Simulation summary

- Al2 Sc1 Si2 [P-3m1], (0001)-oriented surface, film thickness 18.5 Å: HSE12 (remark: doubtful: it includes the strain energy of another functional's geometry) E_surf 1.04 J/m^2
- YBiSe [P4/nmm]: hybrid DFT (HSE06) (remark: doubtful: the k-mesh, or the interpolation on it, may be too coarse) mean density of states in a window of roughly ±0.4 eV centred on EF 0.066 states/eV per atom
- Mg1 O4 Sn3 [C2/m], ultrathin sheet, 1-layer-thick film: HSE06+D3 nearest-neighbor distance averaged over all atoms 2.086 Å, vertical height h between the lowest and highest atoms 2.424 Å, cell length a 10.77 Å, b-axis length 10.77 Å
- Ag5 Ir1 Ni1 [Cm]: MACE-MPA-0 (machine-learned potential) incompressibility 116 GPa
- HfZrN [P3m1], C substituting for N, 1 in 9: SevenNet-0 (machine-learned potential) energy of substitution 1.49 eV
- Cs2ZnPo2 [C2/c], Ba substituting for Cs, 1 in 12: MS1 (remark: doubtful: the moment doesn't fit the electron count, so bands are partly filled on this k-mesh) total spin moment ms of the cell 0.778 Bohr magnetons, largest single-site spin moment (m_max) 0.145 Bohr magnetons
- Sb1 Se3 Si1 [R-3]: PBEsol+D3 theoretical band-gap energy 0.55 eV
- Hf6 Ni1 Pt1 Rh8 [I4/mmm]: r2SCAN-L (remark: doubtful: it includes the strain energy of another functional's geometry) alloy formation enthalpy from the P4/mmm parent compounds Hf3Rh4Ni and Hf3Rh4Pt -12.74 meV per atom